DFT results

* gas-phase dissociative electron attachment e⁻ + Se(NEtMe)(OH) → Se(NEtMe) + OH⁻: CCSD(T)//ωB97X-D3(BJ) (remark: not checked against measurements) thermochemical threshold at 0 K 0.86 eV
* the gas-phase dissociative ionization e⁻ + SiCl3(NEt2) → SiCl2(NEt2) + Cl⁺ + 2 e⁻: r2SCAN-D4//ωB97X-D3(BJ) (remark: not checked against measurements) thermochemical threshold at 0 K 17.63 eV
* gas-phase dipolar dissociation e⁻ + Ni(PF3) → Ni⁺ + PF3⁻ + e⁻: PBE0-D3(BJ)//ωB97X-D3(BJ) (remark: not checked against measurements) thermochemical threshold at 0 K 9.13 eV
* polar dissociation of an isolated TiClI molecule to TiCl⁺ and I⁻ by electron impact: CCSD(T)//ωB97X-D3(BJ) (remark: not checked against measurements) thermochemical threshold at 0 K 7.75 eV
* gas-phase dissociative electron attachment e⁻ + Sn(SMe)4 → Sn(SMe)3 + SMe⁻: ωB97M-V//ωB97X-D3(BJ) (remark: not checked against measurements) thermochemical threshold at 0 K 1.02 eV
* reaction RuH2(PF3)3(g) + e⁻ → RuH(PF3)3⁺(g) + H(g) + 2e⁻: B2GP-PLYP-D3(BJ)//ωB97X-D3(BJ) (remark: not checked against measurements) thermochemical threshold at 0 K 10.34 eV
* gas-phase dissociative ionization e⁻ + SiH(NHMe) → Si(NHMe)⁺ + H + 2 e⁻: PBE0-D3(BJ)//ωB97X-D3(BJ) (remark: not checked against measurements) thermochemical threshold at 0 K 9.82 eV
* dissociative attachment (e + P(NH2) → NH2⁻ + P, gas phase): B2GP-PLYP-D3(BJ)//ωB97X-D3(BJ) (remark: not checked against measurements; a ground state's spin is unsure) thermochemical threshold at 0 K 2.43 eV
* process NbO2Br(g) + e⁻ → NbO2(g) + Br⁺(g) + 2e⁻: B2GP-PLYP-D3(BJ)//ωB97X-D3(BJ) (remark: not checked against measurements) thermochemical threshold at 0 K 15.77 eV
* the gas-phase ion-pair formation e⁻ + Rh(OMe)3 → Rh(OMe)2⁻ (rearranged) + OCH3⁺ (rearranged) + e⁻: ωB97M-V//ωB97X-D3(BJ) (remark: not checked against measurements; unsure, as CCSD(T) disagrees) thermochemical threshold at 0 K 7.42 eV
* dissociative electron attachment to gas-phase AlF3(CO) giving AlF2(CO)⁻ (a weakly bound complex of fragments) + F: PBE0-D3(BJ)//ωB97X-D3(BJ) (remark: not checked against measurements) thermochemical threshold at 0 K 4.98 eV
* gas-phase dissociative electron attachment e⁻ + SiF4(py) → SiF3(py)⁻ (as loosely held pieces) + F, py: pyridine: PBE0-D3(BJ)//ωB97X-D3(BJ) (remark: not checked against measurements) thermochemical threshold at 0 K 4.43 eV
* the gas-phase dissociative ionization e⁻ + ZnMeF → ZnF + CH3⁺ + 2 e⁻: ωB97M-V//ωB97X-D3(BJ) (remark: not checked against measurements) thermochemical threshold at 0 K 13.02 eV
* gas-phase dissociative ionization e⁻ + Fe(CO)3(NCMe) → Fe(CO)3⁺ + MeCN + 2 e⁻, NCMe: acetonitrile: r2SCAN-D4//ωB97X-D3(BJ) (remark: not checked against measurements) thermochemical threshold at 0 K 9.24 eV
* reaction NiF2(g) + e⁻ → NiF⁺(g) + F(g) + 2e⁻: CCSD(T)//ωB97X-D3(BJ) (remark: not checked against measurements) thermochemical threshold at 0 K 14.45 eV
* the gas-phase dissociative electron attachment e⁻ + SiCl2(NEt2) → SiCl2⁻ + NEt2: PBE0-D3(BJ)//ωB97X-D3(BJ) (remark: not checked against measurements) thermochemical threshold at 0 K 1.00 eV
* loss of H⁻ from MoHF3 on gas-phase electron attachment to leave neutral MoF3: ωB97M-V//ωB97X-D3(BJ) (remark: not checked against measurements) thermochemical threshold at 0 K 1.67 eV
* the gas-phase dissociative ionization e⁻ + GeMe2I2 → GeMeI2 + CH3⁺ + 2 e⁻: ωB97M-V//ωB97X-D3(BJ) (remark: not checked against measurements) thermochemical threshold at 0 K 12.93 eV
* gas-phase dissociative electron attachment e⁻ + Ta(NtBu)H → Ta(NtBu)⁻ + H: PBE0-D3(BJ)//ωB97X-D3(BJ) (remark: not checked against measurements; a ground state's spin is unsure; lacks the spin-orbit correction) thermochemical threshold at 0 K 2.04 eV
* gas-phase dissociative electron attachment e⁻ + FeCp → Fe + Cp⁻: ωB97M-V//ωB97X-D3(BJ) (remark: not checked against measurements; unsure, as CCSD(T) disagrees; a ground state's spin is unsure) thermochemical threshold at 0 K 0.56 eV
* the gas-phase dissociative ionization e⁻ + SnCl3(OPh) → SnCl2(OPh) + Cl⁺ + 2 e⁻: ωB97M-V//ωB97X-D3(BJ) (remark: not checked against measurements) thermochemical threshold at 0 K 16.30 eV
* dissociative ionization of gaseous MnH(CO)2 to MnH(CO)⁺ + CO + 2e⁻ by electron impact: r2SCAN-D4//ωB97X-D3(BJ) (remark: not checked against measurements; a ground state's spin is unsure) thermochemical threshold at 0 K 8.04 eV
* the gas-phase dissociative ionization e⁻ + GeHMeCl → GeHMe⁺ + Cl + 2 e⁻: B2GP-PLYP-D3(BJ)//ωB97X-D3(BJ) (remark: not checked against measurements) thermochemical threshold at 0 K 11.42 eV
* gas-phase dissociative electron attachment e⁻ + PCl2(OEt) → PCl(OEt) + Cl⁻: ωB97M-V//ωB97X-D3(BJ) (remark: not checked against measurements) thermochemical threshold at 0 K 0.05 eV
* the gas-phase dissociative ionization e⁻ + RuO2Br → RuO2⁺ + Br + 2 e⁻: B2GP-PLYP-D3(BJ)//ωB97X-D3(BJ) (remark: not checked against measurements) thermochemical threshold at 0 K 13.07 eV
* gas-phase ion-pair formation e⁻ + Si(OMe)3(OPh) → Si(OMe)2(OPh)⁺ + OCH3⁻ + e⁻: PBE0-D3(BJ)//ωB97X-D3(BJ) (remark: not checked against measurements) thermochemical threshold at 0 K 9.91 eV
* the gas-phase dissociative ionization e⁻ + BMeEt → BEt + CH3⁺ + 2 e⁻: r2SCAN-D4//ωB97X-D3(BJ) (remark: not checked against measurements) thermochemical threshold at 0 K 13.63 eV
* gas-phase dissociative electron attachment e⁻ + GaMe2(CH2tBu) → GaMe(CH2tBu)⁻ + CH3: B2GP-PLYP-D3(BJ)//ωB97X-D3(BJ) (remark: not checked against measurements) thermochemical threshold at 0 K 2.12 eV
* gas-phase ion-pair formation e⁻ + Mo(O)EtCl → MoEtCl⁺ + O⁻ + e⁻: r2SCAN-D4//ωB97X-D3(BJ) (remark: not checked against measurements; a ground state's spin is unsure) thermochemical threshold at 0 K 12.43 eV
* the gas-phase dissociative electron attachment e⁻ + Ru(acac)(cod) → Ru(cod) + acac⁻, acac: acetylacetonato, cod: 1,5-cyclooctadiene: ωB97M-V//ωB97X-D3(BJ) (remark: not checked against measurements) thermochemical threshold at 0 K 1.55 eV
* the gas-phase dissociative electron attachment e⁻ + CF3OCHF2 → CF3OCHF⁻ (rearranged) + F, parent molecule: difluoromethyl trifluoromethyl ether: r2SCAN-D4//ωB97X-D3(BJ) (remark: not checked against measurements) thermochemical threshold at 0 K 1.94 eV
* the gas-phase dissociative ionization e⁻ + TiF4(PMe3) → TiF4 + PMe3⁺ + 2 e⁻: B2GP-PLYP-D3(BJ)//ωB97X-D3(BJ) (remark: not checked against measurements) thermochemical threshold at 0 K 8.43 eV